Calculated properties

| formula | space group | case | theory | remark | result |
|---|---|---|---|---|---|
| PtAl | #198 | freestanding 3.1 nm thick membrane with (110) surface orientation, made, 54 atomic layers, Al termination top and bottom, bulk-truncated d12 = 0.65 Å to the mixed Al/Pt layer, 300 K, I ∥ [1-10] | PBEsol on rescaled r²SCAN geometries | not checked against measurements | ballistic conductance per width G/W at -0.2 eV relative to the Fermi level 12.5 G₀/nm; ballistic conductance per width G/W at -0.1 eV relative to the Fermi level 11.4 G₀/nm; ballistic conductance per width G/W at +0.1 eV relative to the Fermi level 10.7 G₀/nm; ballistic conductance per width G/W at +0.2 eV relative to the Fermi level 9.66 G₀/nm |
| NbP | #109 | freestanding 1.09 nm thick membrane with (112) surface orientation, made, [1-10] transport at 300 K, asymmetrically terminated film of 10 atomic planes, Nb-terminated top side decorated with ordered N adatoms at an areal density of 3.4 nm⁻² | PBEsol + non-self-consistent spin-orbit coupling on rescaled r²SCAN geometries | not checked against measurements; functionals differ widely on its moments | ballistic conductance per width G/W at -0.2 eV relative to the Fermi level 1.61 G₀/nm; ballistic conductance per width G/W at -0.1 eV relative to the Fermi level 1.92 G₀/nm; ballistic conductance per width G/W at +0.1 eV relative to the Fermi level 3.07 G₀/nm; ballistic conductance per width G/W at +0.2 eV relative to the Fermi level 2.99 G₀/nm |
| Nb | Im-3m | free-standing 0.7 nm thick (110) film, 3 atomic layers, with 6.4 F atoms/nm² adsorbed in an ordered layer on the top face, 300 K, current along [1-1-1] | RPBE on rescaled r²SCAN geometries | not checked against measurements | ballistic conductance per width G/W at -0.2 eV relative to the Fermi level 9.53 G₀/nm; ballistic conductance per width G/W at -0.1 eV relative to the Fermi level 9.30 G₀/nm; ballistic conductance per width G/W at +0.1 eV relative to the Fermi level 9.47 G₀/nm; ballistic conductance per width G/W at +0.2 eV relative to the Fermi level 9.85 G₀/nm |
| Ru | #194 | freestanding 0.68 nm thick membrane with (11-20) surface orientation, made, 5 layers of atoms, upper face decorated with ordered fluorine adatoms (5 nm⁻²), J ∥ [0001], T = 300 K | DFT-r2SCAN | not checked against measurements; magnetic here, unlike the bulk, perhaps spuriously; functionals differ widely on its moments | ballistic conductance per width G/W at -0.2 eV relative to the Fermi level 8.34 G₀/nm; ballistic conductance per width G/W at -0.1 eV relative to the Fermi level 7.46 G₀/nm; ballistic conductance per width G/W at +0.1 eV relative to the Fermi level 7.13 G₀/nm; ballistic conductance per width G/W at +0.2 eV relative to the Fermi level 6.83 G₀/nm |
| Al3Ti | #139 | freestanding 1.83 nm thick membrane with (101) surface orientation, made, D0_22, 21-layer slab, both surfaces Al-terminated, cleavage plane 0.87 Å above the next Al plane, T = 300 K, transport along [1-1-1] | DFT-r2SCAN | not checked against measurements | conductance per unit width in the ballistic limit 9.36 G₀/nm; area-normalized ballistic conductance 0.396 ×10¹⁵ S/m²; ratio of ballistic conductance per cross-sectional area to that of the bulk 0.768; ratio of electrical conductivity to that of the bulk for a common constant relaxation time 0.605 |
| Au | #225 | freestanding 1.19 nm thick membrane with (111) surface orientation, made, 5 layers of atoms, upper face decorated with ordered chlorine adatoms (6.8 nm⁻²), J ∥ [1-21], T = 300 K | PBEsol on rescaled r²SCAN geometries | not checked against measurements; the adsorbed atoms are so close that they probably repel and overlap | ballistic conductance per width G/W at -0.2 eV relative to the Fermi level 11.4 G₀/nm; ballistic conductance per width G/W at -0.1 eV relative to the Fermi level 11.7 G₀/nm; ballistic conductance per width G/W at +0.1 eV relative to the Fermi level 11.5 G₀/nm; ballistic conductance per width G/W at +0.2 eV relative to the Fermi level 11.4 G₀/nm |
| TaSi2 | #180 | freestanding 1.75 nm thick membrane with (0001) surface orientation, made, conduction along [11-20] at 300 K, 8 atomic planes thick | PBEsol on rescaled r²SCAN geometries | not checked against measurements | conductance per unit width in the ballistic limit 10.7 G₀/nm; area-normalized ballistic conductance 0.477 ×10¹⁵ S/m²; ratio of ballistic conductance per cross-sectional area to that of the bulk 1.27; ratio of electrical conductivity to that of the bulk for a common constant relaxation time 0.974 |
| PtAl2 | Fm-3m | free-standing 0.21 nm thick (110) film, 1 atomic layer, 300 K, current along [001] | RPBE on rescaled r²SCAN geometries | not checked against measurements | conductance per unit width in the ballistic limit 2.62 G₀/nm; area-normalized ballistic conductance 0.961 ×10¹⁵ S/m²; ratio of ballistic conductance per cross-sectional area to that of the bulk 1.07; ratio of electrical conductivity to that of the bulk for a common constant relaxation time 0.850 |
| ZrSi2 | #63 | freestanding 0.48 nm thick membrane with (110) surface orientation, made, 8 atomic layers, symmetric Si termination, as-cut d12 = 0.37 Å to the subsurface Si layer, T = 300 K, I ∥ [1-10] | PBEsol on rescaled r²SCAN geometries | not checked against measurements; partly reconstructed from the ideal cut | ballistic conductance per width G/W at -0.2 eV relative to the Fermi level 1.67 G₀/nm; ballistic conductance per width G/W at -0.1 eV relative to the Fermi level 1.66 G₀/nm; ballistic conductance per width G/W at +0.1 eV relative to the Fermi level 2.24 G₀/nm; ballistic conductance per width G/W at +0.2 eV relative to the Fermi level 2.32 G₀/nm |
| W2N | #141 | freestanding 0.38 nm thick membrane with (101) surface orientation, made, 6-atomic-layer slab, W-terminated on both sides, each cut 0.94 Å above the next N/W layer, transport along [1-1-1] at 300 K | DFT-r2SCAN | not checked against measurements | conductance per unit width in the ballistic limit 4.95 G₀/nm; area-normalized ballistic conductance 1.02 ×10¹⁵ S/m²; ratio of ballistic conductance per cross-sectional area to that of the bulk 1.25; ratio of electrical conductivity to that of the bulk for a common constant relaxation time 0.857 |
| NiSi | #62 | freestanding 1.11 nm thick membrane with (001) surface orientation, made, atomic layers: 16, termination: Si on Ni (both surfaces), as-cut outer layer spacing: 0.59 Å, adsorbate: H (ordered, top surface), coverage: 5.9 atoms/nm², temperature: 300 K, current direction: [100] | RPBE on rescaled r²SCAN geometries | not checked against measurements | conductance per unit width in the ballistic limit 5.30 G₀/nm; area-normalized ballistic conductance 0.363 ×10¹⁵ S/m²; ratio of ballistic conductance per cross-sectional area to that of the bulk 0.569; ratio of electrical conductivity to that of the bulk for a common constant relaxation time 0.297; ballistic conductance relative to the clean film along the same crystal direction 0.890 |
| Co | #225 | freestanding 1.1 nm thick membrane with (110) surface orientation, made, conduction along [1-10] at 300 K, 9 atomic planes thick | r²SCAN on rescaled PBEsol geometries | not checked against measurements; a lower magnetic state may have been missed | conductance per unit width in the ballistic limit 18.5 G₀/nm; area-normalized ballistic conductance 1.28 ×10¹⁵ S/m²; ratio of ballistic conductance per cross-sectional area to that of the bulk 0.987; ratio of electrical conductivity to that of the bulk for a common constant relaxation time 0.936; percentage of ballistic conductance carried by majority-spin electrons 48 % |